Computed values

Crystal	System	Method	Remark	Result
the reaction CH2CHCHCO* → CH2CCHCO* + H* on Al/Ru-terminated RuAl(110)	-	r²SCAN+rVV10//rev-vdW-DF2	not checked against measurements; the slab's lower magnetic state isn't used	reaction energy (each species adsorbed separately) -0.14 eV
β-Si3N4(0001) with 6.0 OH and 6.0 NH per nm²	etch step (*N)2Si(OH)2 + H2O(g) + H2O(g) → (*N)Si(OH)3 + *NH + H2O(g) (H2O breaking the Si-N back bond, with a second H2O as the proton's relay; once the site has reacted with 1 H2O; the site also has a dative bond to *NH2), 1.50 nm² cell	rev-vdW-DF2//r²SCAN+rVV10	not checked against measurements; other bonds change too; the surface is metastable, as it has a lower form	reaction energy (from the separated reactants to the separated products, at the best site found) -1.73 eV
SiH2SiH2* → 2 SiH2* on Si-terminated Mo3Si(110) with 17.7 nm⁻² of preadsorbed F	1.35 nm² of surface per periodic cell	r²SCAN+rVV10//rev-vdW-DF2	not checked against measurements; the surface itself rearranges; only a state on top of the layer, and a chemisorbed one may have been missed; the layer rearranges into a higher form than its reference, and a lower one may exist; an adsorbed state may be short-lived	reaction energy (each species adsorbed separately) 0.60 eV
C2H2* → CHC* + H* over RuSi(110) in the CsCl structure type, Ru/Si-terminated, carrying 9.3 SiCl/nm²	0.97 nm² of surface per periodic cell	rev-vdW-DF2	not checked against measurements; the surface itself rearranges; the layer rearranges into a lower form than its reference; an adsorbed state may be short-lived; the layer has a lower arrangement that the search missed; the products may have a lower form, or attract	reaction energy (each species adsorbed separately) 1.56 eV
amorphous SiO2 with 4.1×10¹⁴ OH/cm²	reaction O-H* + O-VO(OiPr)2* → (O)2VO(OiPr)* + iPrOH (later ligand exchange; following O-H* + VO(OiPr)3 → O-VO(OiPr)2* + iPrOH; the grafted V is bonded to one O of the surface), cell cross-section 1.45 nm² parallel to the surface	RPBE//r²SCAN+rVV10	not checked against measurements; one patch of a glass that a learned potential made	reaction energy (to the separated products) 0.44 eV; reaction energy (to the adsorbed products, before desorption) 0.77 eV; desorption energy of the gaseous product -0.33 eV
formation of cyclo[CCCH2CH2CH(O)CCH2CH]* and H* from cyclo[CCCH2CH2CCH(O)CH2CH2]* on the Ir(100) facet	-	r²SCAN+rVV10//rev-vdW-DF2	not checked against measurements	reaction energy (each species adsorbed separately) -0.31 eV
*HCOOH → *HCOO + *H on C6H6*-precovered Mo(110), 1.7 C6H6* nm⁻²	1.75 nm² of surface per periodic cell	rev-vdW-DF2	not checked against measurements	reaction energy (each species adsorbed separately) -1.21 eV
the reaction HCO* → CO* + H* on Al-terminated D023-ZrAl3(110)	-	optB88-vdW//rev-vdW-DF2	not checked against measurements	reaction energy (each species adsorbed separately) 0.31 eV
reaction SiCl4* → SiCl3* + Cl* on Ni-terminated δ-Ni2Si(100) (axes b < a < c) precovered with 13.4 Si per nm²	1.05 nm² of surface per periodic cell	optB88-vdW//rev-vdW-DF2	not checked against measurements; the surface itself rearranges	reaction energy (each species adsorbed separately) -1.43 eV
La2O3 glass	reaction La-O + HBr → La-Br + H-O of one molecule with one La-O bond, for one 2.46 Å La–O linkage taken as typical, its attacked La having 7 bonds to O and its outgoing O bridging 4 La at 104°, 106° and 135° to the linkage	r²SCAN+rVV10	this method missed its lab check on reaction energies; a learned potential made the glass; other bonds change too; the search is unsure in glasses with a metal; the molecule falls apart with no barrier; the attacked bond doesn't fully break; includes a lasting rearrangement of the glass	reaction energy (from the free gas and the empty glass, negative if favourable) -1.23 eV
HCO(ads) → CH(ads) + O(ads) on the Rh(100) surface	-	rev-vdW-DF2	not checked against measurements	reaction energy (each species adsorbed separately) -0.21 eV
reaction H2O* + O* → 2 OH* on Al/Cu-terminated θ-CuAl2(101)	-	rev-vdW-DF2	not checked against measurements	reaction energy (each species adsorbed separately) -0.16 eV
reaction Hf(CH3O)(MeCp)2(NH2)* → Hf(CH3O)(MeCp)2* + NH2* on Hf/N-terminated HfN(100)	-	rev-vdW-DF2	this method puts whole depositions too far uphill	reaction energy (each species adsorbed separately) 0.52 eV
the reaction WOI3* → WI3* + O* on W(110)	-	optB88-vdW//rev-vdW-DF2	this method puts whole depositions too far uphill; a bond is so stretched that an adsorbate may be little more than its pieces	reaction energy (each species adsorbed separately) -0.77 eV
otherwise adsorbate-free GaP(110)	reaction CH3* + H* → CH4(g) (recombinative desorption) at two top atoms that face each other across a trough (Ga-CH3 and P-H), calculated in a cell of 1.25 square nanometers	HSE06-D3(BJ)//r²SCAN+rVV10	not checked against measurements	reaction energy (to the separated products) -0.22 eV; reaction energy (to the adsorbed products, before desorption) -0.45 eV; desorption energy of the gaseous product 0.23 eV
H transfer from adsorbed CH3CH2OH to the surface, leaving adsorbed CH2CH2OH, on Ru(0001) already bearing 1.9 MeCp ligands per square nanometer	1.59 nm² of surface per periodic cell	optB88-vdW//rev-vdW-DF2	not checked against measurements	reaction energy (each species adsorbed separately) -0.03 eV